DFT results

compound; method; remark; reaction energy for separately adsorbed reactants and products [eV]
the reaction CH2CH* → CH2C* + H* on Si-terminated TiSi(210) (axes b < c < a); RPBE//rev-vdW-DF2; not checked against measurements; 0.37